First-principles data

compound  case  method  remark  thermochemical threshold energy at 0 K [eV]
gas-phase EI fragmentation H₂SO₄ + e⁻ → [HOSO₃]⁺ + H + 2e⁻  parent molecule: sulfuric acid  r²SCAN-D4//ωB97X-D3(BJ)  not checked against measurements  16.25
the gas-phase dissociative electron attachment e⁻ + BMe(NH2) → B(NH2) + CH3⁻  -  r²SCAN-D4//ωB97X-D3(BJ)  not checked against measurements  3.27
gas-phase dissociative electron attachment e⁻ + GaMe2(OiPr) → GaMe(OiPr) + CH3⁻  -  r²SCAN-D4//ωB97X-D3(BJ)  not checked against measurements  3.05
dissociative electron capture by gaseous BI₂ to give BI + I⁻  -  ωB97M-V//ωB97X-D3(BJ)  not checked against measurements  -0.94
gas-phase dissociative ionization e⁻ + SnCl4(py) → SnCl3(py) + Cl⁺ + 2 e⁻  py: pyridine  r²SCAN-D4//ωB97X-D3(BJ)  not checked against measurements  16.32
gas-phase dissociative electron attachment e⁻ + SnH2Et2 → SnH2Et⁻ + C2H5  -  PBE0-D3(BJ)//ωB97X-D3(BJ)  not checked against measurements  0.94
the gas-phase dissociative ionization e⁻ + RhCp(CO)(NMe3) → RhCp(NMe3) + CO⁺ + 2 e⁻  -  B2GP-PLYP-D3(BJ)//ωB97X-D3(BJ)  not checked against measurements  16.64
gas-phase dissociative electron attachment e⁻ + GeH3(OSiMe3) → GeH3 + OSiMe3⁻  -  r²SCAN-D4//ωB97X-D3(BJ)  not checked against measurements  1.40
gas-phase EI fragmentation SiFClI₂ + e⁻ → [SiClI₂]⁺ + F + 2e⁻  -  r²SCAN-D4//ωB97X-D3(BJ)  not checked against measurements  13.61
reaction WHCl₃(g) + e⁻ → WHCl₂⁺(g) + Cl⁻(g) + e⁻  -  r²SCAN-D4//ωB97X-D3(BJ)  not checked against measurements  8.87
gas-phase ion-pair formation e⁻ + Hf(OMe)4(PH3) → Hf(OMe)4⁻ + PH3⁺ + e⁻  -  PBE0-D3(BJ)//ωB97X-D3(BJ)  not checked against measurements  10.54
gas-phase ion-pair formation e⁻ + Ta(O)Me → TaMe⁺ + O⁻ + e⁻  -  B2GP-PLYP-D3(BJ)//ωB97X-D3(BJ)  not checked against measurements  13.63